Calculated properties

Within DFT (r2SCAN), the (010) face of HfTiSi$_4$ in No. 38 (5.4 Å thick layer) is found to have a WF of 4.58 eV.
Within PET-MAD-S 1.6 (machine-learned potential), the (11$\bar{2}$0) face of In$_2$GaP$_2$Sb in No. 156 (4.3 Å thick layer) is found to have a surface energy of 0.42 J m⁻².
A sheet of Bi3SbTe6 was studied in PBEsol+D3(BJ), where its electron affinity (EA) equals 4.56 eV.
Within rSCAN, NbWS$_3$Se in No. 25 is found to have an electronic density of states near the Fermi level (within about 0.4 eV) of 0.381 states/eV per atom.
The (11$\bar{2}$0) face of cadmium sulfide in No. 194 (11.5 Å thick layer) was studied in r²SCAN+D3(BJ) (remark: doubtful: it includes the strain energy of another functional's geometry), where its surface energy equals 0.75 J m⁻².
Within hybrid DFT (HSE06), the (11$\bar{2}$0) face of SnSi$_2$ in No. 164 (hydrogen-terminated film, 6.2 Å thick) is found to have an electron affinity (EA) of 3.16 eV.
Experimentally, NbS2 (phase not stated) has a formation enthalpy of -1.23 eV/atom (298.15 K). Within DFT-LDA, niobium disulfide in No. 136 (remark: doubtful: it includes the strain energy of another functional's geometry) is found to have a heat of formation of -1.09 eV/atom.
Within DFT (PBE), N at the O position (next to 1 Cu and 1 La) in SrLaCuO$_4$ in No. 107 (N doping level: 5%) is found to have an electronic density of states near the Fermi level (within about 0.4 eV) of 0.301 states/eV per atom.
Within LAK, Se at the I position in Ca$_3$PI$_3$ in No. 214 (1/12 substitution) is found to have a net spin magnetisation per cell of 1 μB and a largest on-site spin moment of 0.162 μB.
A 2D slab of cobalt chloride in No. 164 (2L) was studied in HSEsol, where its net magnetic moment μ equals 1.00 μ_B/atom.
Within PET-MAD-S 1.6 (machine-learned potential), chalcopyrite magnesium germanium phosphide is found to have a highest Γ-point phonon frequency of the simulation cell of 377.8 1/cm.
A neutral missing As atom (site 1 of 3) in In$_6$PAs$_3$Sb$_2$ in No. 156 (periodic cell with 36 atoms) was studied in DFT (PBE), where its mean radial shift ⟨Δr⟩ of the defect's first neighbours (negative if inward) equals 0.225 Å and its max. displacement of host atoms equals 0.263 Å.